Simulation summary

Task: estimate the PBEsol result for La3In2 (I4/mmm).
Answer: theoretical density 7.232 g/cc, average nearest-neighbour interatomic distance 3.328 Å, lattice parameter a 4.092 Å, c lattice constant 17.73 Å and mean bond length between the In site and its 8 nearest neighbours 3.359 Å

Q: What does PBEsol give for Cd4Te3Se (P-43m)?
A: The theoretical density is 5.777 g/cc, the average nearest-neighbour interatomic distance is 2.721 Å, the lattice parameter a is 6.399 Å, the mean Te–neighbor distance (4 nearest neighbors) is 2.805 Å and the mean Se–neighbor distance (4 nearest neighbors) is 2.671 Å.

Q: What does PBEsol give for AlTaSe4 (P2/c)?
A: The theoretical density is 6.713 g/cc, the average nearest-neighbour interatomic distance is 2.493 Å, the lattice parameter a is 5.680 Å, the unit-cell parameter b is 7.284 Å, the c lattice constant is 6.269 Å and the β (conventional cell) is 92.48 deg.

Task: estimate the PBEsol result for MgZnSeTe (Cc).
Answer: theoretical density 4.519 g/cc, average nearest-neighbour interatomic distance 2.530 Å, lattice parameter a 8.546 Å, unit-cell parameter b 8.543 Å, c lattice constant 7.291 Å and β (conventional cell) 125.1 deg

Q: What does r²SCAN give for Ti4VIr3 (I4/mmm)?
A: The theoretical density is 11.60 g/cc, the average nearest-neighbour interatomic distance is 2.657 Å, the lattice parameter a is 4.355 Å, the c lattice constant is 12.37 Å and the mean bond length between the V site and its 8 nearest neighbours is 2.646 Å.

Q: What does r²SCAN give for ZrRuAg2 (I4/mmm)?
A: The theoretical density is 10.02 g/cc, the average nearest-neighbour interatomic distance is 2.703 Å, the lattice parameter a is 3.822 Å, the c lattice constant is 9.259 Å and the mean bond length between the Ru site and its 12 nearest neighbours is 2.902 Å.

Task: estimate the r²SCAN result for Co2Pd3Pt3 (Fmmm).
Answer: theoretical density 14.79 g/cc, average nearest-neighbour interatomic distance 2.727 Å, lattice parameter a 7.713 Å, unit-cell parameter b 7.714 Å, c lattice constant 7.716 Å and mean Pt–neighbor distance (12 nearest neighbors) 2.727 Å

Task: estimate the r²SCAN+D3(BJ) result for WMoS2Se2 (P-6m2).
Answer: theoretical density 7.248 g/cc, average nearest-neighbour interatomic distance 2.464 Å, lattice parameter a 3.229 Å, c lattice constant 12.73 Å and mean bond length between the Mo site and its 6 nearest neighbours 2.510 Å

Q: What does r²SCAN+rVV10 give for PbP (C2/m)?
A: The theoretical density is 7.679 g/cc, the average nearest-neighbour interatomic distance is 2.590 Å, the lattice parameter a is 19.10 Å, the unit-cell parameter b is 3.288 Å, the c lattice constant is 10.07 Å and the β (conventional cell) is 102.3 deg.

Q: What does PBEsol give for SrGaH5 (P21)?
A: The theoretical density is 3.351 g/cc, the average nearest-neighbour interatomic distance is 1.835 Å, the lattice parameter a is 4.702 Å, the unit-cell parameter b is 4.208 Å, the c lattice constant is 8.134 Å and the β (conventional cell) is 90.03 deg.

Task: estimate the r²SCAN result for Ba2Fe2Rh2BiAs3 (C2).
Answer: theoretical density 7.753 g/cc, average nearest-neighbour interatomic distance 2.605 Å, lattice parameter a 5.779 Å, unit-cell parameter b 13.14 Å, c lattice constant 5.785 Å and β (conventional cell) 90.58 deg

Q: What does PBEsol give for Cr5Al4Si (P4/mmm)?
A: The theoretical density is 5.035 g/cc, the average nearest-neighbour interatomic distance is 2.557 Å, the lattice parameter a is 2.991 Å, the c lattice constant is 14.60 Å and the avg. 1NN shell distance (Cr site) is 2.652 Å.

Q: What does r²SCAN give for W2Nb2CN3 (Amm2)?
A: The theoretical density is 11.94 g/cc, the average nearest-neighbour interatomic distance is 2.196 Å, the lattice parameter a is 2.846 Å, the unit-cell parameter b is 5.847 Å, the c lattice constant is 10.15 Å and the mean bond length between the W site and its 6 nearest neighbours is 2.193 Å.

Task: estimate the r²SCAN result for ScCo3Al2 (P4/mmm).
Answer: theoretical density 6.137 g/cc, average nearest-neighbour interatomic distance 2.500 Å, lattice parameter a 2.916 Å, c lattice constant 8.771 Å and mean bond length between the Sc site and its 14 nearest neighbours 2.760 Å

Q: What does r²SCAN give for CuPt-ordered Ga2AsSb (R3m)?
A: The theoretical density is 5.401 g/cc, the average nearest-neighbour interatomic distance is 2.509 Å, the lattice parameter a is 4.180 Å, the c lattice constant is 20.49 Å and the mean bond length between the Ga site and its 4 nearest neighbours is 2.561 Å.

Task: estimate the r²SCAN result for AuCd5 (P-62m).
Answer: theoretical density 10.44 g/cc, average nearest-neighbour interatomic distance 2.991 Å, lattice parameter a 5.375 Å, c lattice constant 4.824 Å and mean bond length between the Cd site and its 12 nearest neighbours 3.057 Å

Q: What does r²SCAN give for CdGa4Bi4O (R3m)?
A: The theoretical density is 7.156 g/cc, the average nearest-neighbour interatomic distance is 2.524 Å, the lattice parameter a is 4.390 Å, the c lattice constant is 51.85 Å and the avg. 1NN shell distance (O site) is 1.842 Å.

Q: What does r²SCAN give for TiSnTe (P4/nmm)?
A: The theoretical density is 7.246 g/cc, the average nearest-neighbour interatomic distance is 2.930 Å, the lattice parameter a is 4.015 Å, the c lattice constant is 8.365 Å and the mean bond length between the Ti site and its 9 nearest neighbours is 2.991 Å.

Task: estimate the HSE06+D3 result for Zn2Al2Se5 (P-3m1).
Answer: theoretical density 4.780 g/cc, average nearest-neighbour interatomic distance 2.434 Å, lattice parameter a 3.821 Å, c lattice constant 15.93 Å and mean bond length between the Zn site and its 6 nearest neighbours 2.633 Å

Q: What does r²SCAN give for Ti2V2C3 (I4/mmm)?
A: The theoretical density is 5.196 g/cc, the average nearest-neighbour interatomic distance is 2.039 Å, the lattice parameter a is 4.168 Å, the c lattice constant is 8.595 Å and the mean bond length between the V site and its 5 nearest neighbours is 2.068 Å.

Task: estimate the r²SCAN result for ZnCu3 (Fm-3m).
Answer: theoretical density 8.918 g/cc, average nearest-neighbour interatomic distance 2.492 Å, lattice parameter a 5.756 Å and mean bond length between the Zn site and its 8 nearest neighbours 2.492 Å

Task: estimate the r²SCAN result for V5Si (Cmmm).
Answer: theoretical density 6.012 g/cc, average nearest-neighbour interatomic distance 2.536 Å, lattice parameter a 4.076 Å, unit-cell parameter b 12.28 Å, c lattice constant 3.120 Å and mean bond length between the Si site and its 14 nearest neighbours 2.731 Å

Q: What does r²SCAN give for Ga4NAs2P (P3m1)?
A: The theoretical density is 5.133 g/cc, the average nearest-neighbour interatomic distance is 2.239 Å, the lattice parameter a is 3.777 Å, the c lattice constant is 12.41 Å and the avg. 1NN shell distance (Ga site) is 2.307 Å.

Q: What does r²SCAN give for AgGaSTe (I212121)?
A: The theoretical density is 5.450 g/cc, the average nearest-neighbour interatomic distance is 2.463 Å, the lattice parameter a is 5.864 Å, the unit-cell parameter b is 6.279 Å, the c lattice constant is 11.16 Å and the mean bond length between the Ga site and its 4 nearest neighbours is 2.461 Å.